First-principles data

With r2SCAN+rVV10, we obtain for one H atom on free-standing monolayer h-BN with a divacancy (where the atom lands) a guest harmonic frequency ω (highest mode, sheet held rigid) of 3339 1/cm, a wavenumber of the guest's 2nd highest vibration in the harmonic approximation (sheet immobilised) of 1192 1/cm and a harmonic frequency of the adsorbate's 3rd highest mode (substrate held fixed) of 603 1/cm. Calculations on one HCl molecule on free-standing monolayer h-BN with a ten-atom hole (two fused rings) whose 8 rim atoms each carry one H (at the top of the barrier to passing through, sides of the relaxed defect inequivalent, one called upper) with r2SCAN+rVV10 (remark: within the noise) yield a 5th highest harmonic vibrational frequency of the guest with the sheet fixed of 79 1/cm and a magnitude of the imaginary frequency along the path for a fixed sheet of 79 1/cm. With r2SCAN+rVV10, we obtain for a single NH$_3$ molecule on a suspended graphene membrane with a nanopore left by one missing six-membered ring and 6 nitrogen atoms replacing the rim carbons (activated complex for permeation) a 7th highest harmonic vibrational frequency of the guest with the sheet fixed of 604 1/cm, a 8th highest harmonic vibrational frequency of the guest with the sheet fixed of 419 1/cm, a 9th highest harmonic vibrational frequency of the guest with the sheet fixed of 291 1/cm, a 10th highest harmonic vibrational frequency of the guest with the sheet fixed of 283 1/cm, a 11th highest harmonic vibrational frequency of the guest with the sheet fixed of 271 1/cm and a magnitude of the imaginary frequency along the path for a fixed sheet of 171 1/cm. With r2SCAN+rVV10, we obtain for one Br atom on free-standing graphene with a six-atom hole (one ring) whose 6 rim atoms are replaced by N (where it lands) (remark: within the noise) a guest harmonic frequency ω (highest mode, sheet held rigid) of 72 1/cm, a wavenumber of the guest's 2nd highest vibration in the harmonic approximation (sheet immobilised) of 53 1/cm and a harmonic frequency of the adsorbate's 3rd highest mode (substrate held fixed) of 18 1/cm. Calculations on one Br atom on free-standing monolayer h-BN with a divacancy (where the atom lands) with r2SCAN+rVV10 yield a guest harmonic frequency ω (highest mode, sheet held rigid) of 215 1/cm, a wavenumber of the guest's 2nd highest vibration in the harmonic approximation (sheet immobilised) of 204 1/cm and a harmonic frequency of the adsorbate's 3rd highest mode (substrate held fixed) of 107 1/cm. With r2SCAN+rVV10, we obtain for one Se atom on free-standing graphene with a single C vacancy (at the transition state for passing through) a guest harmonic frequency ω (highest mode, sheet held rigid) of 454 1/cm, a wavenumber of the guest's 2nd highest vibration in the harmonic approximation (sheet immobilised) of 453 1/cm and a harmonic wavenumber of the guest with the sheet held still (3rd highest mode, negative if imaginary) of -268 cm-1. With r2SCAN+rVV10, we obtain for one H atom on unsupported defective graphene (single C vacancy) (activated complex for permeation) a guest harmonic frequency ω (highest mode, sheet held rigid) of 3496 1/cm, a wavenumber of the guest's 2nd highest vibration in the harmonic approximation (sheet immobilised) of 1417 1/cm and a harmonic frequency of the adsorbate's 3rd highest mode (substrate held fixed) of 315 1/cm. Calculations on an isolated CH$_4$ molecule on defect-free, free-standing hexagonal bilayer SiO$_2$ (activated complex for permeation) with r2SCAN+rVV10 yield a 13th highest harmonic vibrational frequency of the guest with the sheet fixed of 255 1/cm, a 14th highest harmonic vibrational frequency of the guest with the sheet fixed of 133 1/cm and a magnitude of the imaginary frequency along the path for a fixed sheet of 216 1/cm.